crystal & space group & case & theory & remark & result \\
\hline
In7GaSb5As3 & P3m1 & at 8 GPa & PBEsol & - & volume per atom 27.7 Å3/atom \\
ZnSnBr6 & R-3 & - & PBEsol & - & mass density 5.037 g/cm³; mean nearest-neighbour distance 2.609 Å; lattice parameter along the a axis 6.538 Å; c-axis length 17.73 Å; mean bond length between the Br site and its 2 nearest neighbours 2.625 Å \\
intermetallic Mn$_2$Au$_3$ & I4/mmm & +1% isotropic strain within the (001) plane & PBEsol & - & net magnetization 1.60 μB/atom \\
CoAg6Al & P4/mmm & +0.75% biaxial strain in the (001) plane & MACE-MPA-0 (machine-learned potential) & - & volume per atom 16.8 Å3/atom \\
Al$_2$GeS & I$\bar{4}$2d & at 4 GPa & mBJ & - & m$_h$* (harmonic average over directions) 0.611 m_e; median photon energy of the optical transitions 4.524 eV \\
Cu7Sn & Fm-3m & - & GFN1-xTB (tight binding) & - & bulk modulus B$_0$ 100 GPa \\
CO$_2$ & Pbcn & - & GW (G0W0@PBE) & - & computed smallest direct gap 10.32 eV \\
intermetallic CrIn & P4/nmm & - & HSE06 & not the ground state; doubtful & electronic density of states near the Fermi level (within about 0.2 eV) 0.693 states/eV per atom; average electron speed at the Fermi level 4.691 10⁵ m/s; elastic constant C$_{11}$ 206.8 GPa; elastic constant C$_{12}$ 68.90 GPa; elastic constant C$_{13}$ 43.10 GPa; elastic constant C$_{33}$ 89.88 GPa \\
Zr$_4$C$_2$AsSe & P$\bar{6}$m2 & - & r2SCAN & - & formation enthalpy -1.30 eV/atom \\
Ba2WGaO6 & Fm-3m & - & r2SCAN & - & electronic density of states near the Fermi level (within about 0.2 eV) 0.657 states/eV per atom; Voigt–Reuss–Hill shear modulus 87.10 GPa; aggregate Young's modulus Y (VRH) 224.4 GPa; elastic constant C$_{11}$ 264.8 GPa; elastic constant C$_{12}$ 132.4 GPa; elastic constant C$_{44}$ 104.7 GPa \\
FeGaO$_3$ (iron gallium oxide) & P6$_3$/mmc & - & PBEsol & - & formation enthalpy -1.47 eV/atom \\
EuGe2-type BaSi$_2$ & - & - & PBEsol & - & electronic density of states near the Fermi level (within about 0.2 eV) 0.376 states/eV per atom; average electron speed at the Fermi level 5.744 10⁵ m/s \\
intermetallic Au$_9$InSn$_2$ & P$\bar{6}$m2 & - & LDA & - & electronic density of states near the Fermi level (within about 0.4 eV) 0.336 states/eV per atom \\
NbCo2NiSi5 & P3m1 & - & r2SCAN & - & electronic density of states near the Fermi level (within about 0.2 eV) 0.217 states/eV per atom \\
TiMnFe$_2$Ir$_2$Al$_2$ & P$\bar{4}$m2 & - & PBEsol & - & lattice parameter along the a axis 4.150 Å; c-axis length 5.884 Å; mass density 10.70 g/cm³; mean nearest-neighbour distance 2.533 Å \\
ZrPdSi (zirconium palladium silicide) & P6$_3$mc & - & r2SCAN & - & polycrystalline shear wave velocity 3.163 km/s; θ$_D$ from elastic constants 408.1 K \\
C$_{12}$H$_4$I$_4$O$_2$S$_4$ & P$\bar{1}$ & at 2 GPa & r2SCAN+rVV10 & - & longest center-to-vertex distance in the H coordination polyhedron 1.080 Å; volume strain ε$_V$ -9.261 % \\
intermetallic HfNbRuNi & P4mm & - & HSE06 & doubtful & electronic density of states near the Fermi level (within about 0.2 eV) 0.523 states/eV per atom \\
NiAg$_2$Mn$_2$O$_6$ (nickel silver manganese oxide) & R3 & at 2 GPa & r2SCAN & - & largest atomic spin magnetic moment 2.840 μB \\
Sc2YAlN4 & Cm & - & PBEsol & doubtful: it relaxed to a cell whose proportions differ from the given one's by over 8% & formation enthalpy -1.71 eV/atom \\
intermetallic CoNi$_5$ & C2/m & +2% isotropic strain within the (001) plane & optB88-vdW & - & electronic density of states near the Fermi level (within about 0.2 eV) 1.333 states/eV per atom; spin polarization near E$_F$ -75.98 %; largest atomic spin magnetic moment 1.693 μB \\
NbSe2 & P63/mmc & -3% uniaxial strain along [1-100] & MVS & - & electronic density of states near the Fermi level (within about 0.4 eV) 0.579 states/eV per atom \\
Lu$_6$In$_2$N (lutetium indium nitride) & Fm$\bar{3}$m & - & PBEsol & - & volume per atom 22.4 Å3/atom \\
intermetallic MgIrLi$_2$ & I4/mmm & - & mBEEF & - & computed E$_{gap}$ 0.00 eV \\
Nb$_8$Sn$_3$AuC$_4$ (niobium tin gold carbide) & Imm2 & at 1.5 GPa & r2SCAN+SOC & - & electronic density of states near the Fermi level (within about 0.4 eV) 0.481 states/eV per atom \\
intermetallic BaRu$_2$Ga$_5$ & Immm & - & HSE06 & - & volume per atom 21.1 Å3/atom \\
MgRh$_2$CoC (magnesium rhodium cobalt carbide) & P4/mmm & - & rev-vdW-DF2 & - & computed E$_{gap}$ 0.00 eV \\
Ca$_2$ZrPdO$_6$ (calcium zirconium palladium oxide) & Fm$\bar{3}$m & keeping the Ba$_2$ZrPdO$_6$ lattice & HSE06 & - & computed smallest direct gap 2.929 eV \\
YPtSiGe & Cm & - & MACE-MPA-0 (machine-learned potential) & - & polycrystalline shear wave velocity 1.966 km/s; θ$_D$ from elastic constants 246.1 K \\
Sr2SnO4 & P42/ncm & -0.5% uniaxial strain along [001] & HSE06 & - & volume per atom 14.9 Å3/atom \\
Ti2AuAl & I4/mmm & - & MACE-MPA-0 (machine-learned potential) & - & wavenumber of the lowest-lying optical phonon at the Brillouin zone centre (negative if imaginary) 123.0 cm-1 \\
NiPtO4 & P-3m1 & -3% uniaxial strain along [0001], other dimensions held & rVV10 & - & computed E$_{gap}$ 0.22 eV \\